[HSE] β-Ga2O3 (C2/m), Cu on Ga's site, charge -1, spin 1/2, on the Ga site with 6 O at a mean 2.00 Å, about C1 symmetry, nucleus: O with 2 Ga at 1.82 Å and 1 Cu at 1.95 Å, 1.95 Å from the atom with the most spin: p-orbital spin population in the atom's PAW sphere = 0.036 electrons